Simulation summary

r2SCAN+rVV10 gives the reaction Hf-O + CH3OH → Hf-OCH3 + H-O of one molecule with one Hf-O bond in vitreous HfO2 (at one 2.17 Å bond picked as typical, with the attacked Hf bonded to 7 O, and the leaving O to 4 Hf at angles of 101°, 106° and 130° to the bond, in the product) (remark: a learned potential made the glass; other bonds change too; the attacked bond doesn't fully break) a leaving-group distance d(Hf–O_lg) at the attacked Hf of 2.17 Å, a Hf–O distance (attacked atom to the molecule's O) of 2.06 Å, a distance between the O of the molecule and the transferred H of 2.93 Å and a d(O_leaving–H_transferred) of 1.03 Å.